Simulation summary

Ga3PtRu2 (No. 123) by LDA (remark: doubtful: it includes the strain energy of another functional's geometry) → heat of formation -0.43 eV/atom
Co7Hf (No. 187) by HSE06 (remark: doubtful: it relaxed to a cell whose proportions differ from the given one's by over 8%; without LO-TO splitting) → maximum zone-center phonon frequency (no LO-TO splitting) 586 cm⁻¹
CdSnPbSe3 (No. 107) by r2SCAN → V/N 27.0 Å^3/atom
HfZrMoN2 (Cm) by AM05 → density of states within about 0.2 eV of the Fermi energy 0.298 states/eV per atom
Pt2V2S6TeSe (No. 1), no spin by r²SCAN+D3(BJ) → V/N 19.5 Å^3/atom
Cd2SeTe (No. 129) by PET-MAD-S 1.6 (machine-learned potential) (remark: doubtful: it includes the strain energy of another functional's geometry) → heat of formation -0.52 eV/atom
C2H4N2S2 (P21/c) by vdW-DF2 → hole conductivity effective mass (directional harmonic mean) 1.609 mₑ
Al2Ti5C3 (No. 166), +1% uniaxial strain along [11-20] by HISS → V/N 12.9 Å^3/atom
ZrHfAsP (No. 187) by PET-MAD-S 1.6 (machine-learned potential) → bulk modulus K 127 GPa
Al2Pd (No. 225) by r2SCAN → bulk modulus K 121 GPa
Fe4CoSn2 (R-3m), at 12 GPa by SevenNet-0 (machine-learned potential) → V/N 13.1 Å^3/atom
MnMg2Cl6 (No. 12), spins alternating (010) planes by B3PW91 → calculated E_gap 5.03 eV